First-principles data

## Cd₄Hg₃ZnS₈ in No. 6, indium-on-mercury substitution (site 3 of 3), dopant: In, 8.33%
HSE06 results
calculated widest gap near the Fermi level: 1.372 eV
calculated gap between filled and empty levels: 0.000 eV

## AgZn₂AlS₄ in No. 121, mercury-on-aluminum substitution, 1 out of 4
HISS results
remark: doubtful
net spin moment of the cell: 1 μB